DFT results

* (010)-oriented monoclinic In<sub>2</sub>Au<sub>2</sub>Sn surface in P2<sub>1</sub>/m, 7.1 Å thick: BEEF-vdW work function 4.47 eV
* MgCoGa2, (010) film, about 7 Å thick (on the ordered crystal's own axes), with In for the outermost Ga: GGA-PBEsol work function 4.33 eV
* (11-20)-oriented trigonal Hf<sub>6</sub>CN<sub>2</sub> surface in P-31m, 5.6 Å thick: vdW-DF3-opt2 work function 3.66 eV
* (10-11)-oriented rhombohedral Rh<sub>3</sub>Sn<sub>4</sub> surface in R-3m, 10.5 Å thick: HSE06 hybrid DFT work function 4.26 eV
* (10-10)-oriented hexagonal PtAg<sub>5</sub> surface in P-62m, 17.0 Å thick: HSE06 hybrid DFT work function 4.04 eV
* (010)-oriented orthorhombic Nb<sub>3</sub>Pd surface in Cmmm, 6.6 Å thick: r2SCAN meta-GGA work function 4.44 eV
* (11-20)-oriented hexagonal V<sub>4</sub>AuSiC<sub>2</sub> surface in P-6m2, 4.4 Å thick: vdW-DF-C09 work function 4.05 eV
* Sc<sub>3</sub>Sb<sub>2</sub>Te, thin (010)-oriented layer, film thickness ~12 Å, {110}-oriented with respect to the parent cubic axes, As in place of the outermost Sb: HSE06 hybrid DFT work function 3.68 eV